{"compound": "RaLaAlO4", "space_group": "P212121, no. 19", "method": "an estimate of Ce³⁺'s light (r2SCAN+U ΔSCF and a learned potential's force constants)", "estimated ΔE_Stokes(Ce³⁺) [eV]": 0.28, "estimated FWHM of each of the two Ce³⁺ emission bands at 300 K [meV]": 213}
{"compound": "Zr5Ge3C", "space_group": "P63/mcm, no. 193", "system": "(11-22) face", "method": "r2SCAN", "work function [eV]": 3.6}
{"compound": "RbSrNb2O6", "space_group": "P4/mmm, no. 123", "method": "r2SCAN+rVV10", "G [GPa]": 114, "elastic modulus (E) [GPa]": 286}
{"compound": "Cu8Cd3RhSn4Te8Se8", "space_group": "Imm2", "method": "r2SCAN+rVV10", "volume per atom [Å³/atom]": 26}
{"compound": "MgSb2Te4", "space_group": "R-3m, no. 166", "method": "r2SCAN", "compression modulus [GPa]": 23}
{"compound": "Hf3GeO8", "space_group": "I-42m, no. 121", "system": "(001) face, against: GaAs", "method": "G₀W₀@r2SCAN, with the vacuum from r2SCAN", "G0W0 ionization potential [eV]": 9.26, "E_vac − E_CBM (G_0W_0) [eV]": 2.34}
{"compound": "NbCoAs", "space_group": "Pnma", "method": "r2SCAN", "largest atomic magnetic moment [Bohr magnetons]": 0.84, "magnetization [T]": 0.23, "absolute spin polarisation at the Fermi level [%]": 6, "energy gain of the FM state over the most stable alternative spin configuration [meV per magnetic atom]": 23}
{"compound": "ordered Cd0.75Zn0.25O", "space_group": "Pmn21, no. 31", "method": "HSE06", "volume per atom [Å³/atom]": 15}
{"compound": "Tl2Cu2SnTe4", "space_group": "Fmm2, no. 42", "system": "(110) face", "method": "r2SCAN", "VBM depth below vacuum [eV]": 5.1}
{"compound": "Rh16W7O44(ClO4)", "space_group": "Fmmm, no. 69", "method": "r2SCAN", "calculated bandgap [eV]": 0.0}
{"compound": "Zr5Sn3P", "space_group": "P63/mcm, no. 193", "system": "(10-12) face", "method": "r2SCAN", "γ_surf [J/m2]": 1.6}
{"compound": "Ca2AuGa7", "space_group": "P4mm", "system": "(112) surface", "method": "RPBE", "remark": "relaxed again to a volume 8% larger than its try's", "DFT-RPBE adsorption energy E_ads of H [eV]": 0.07}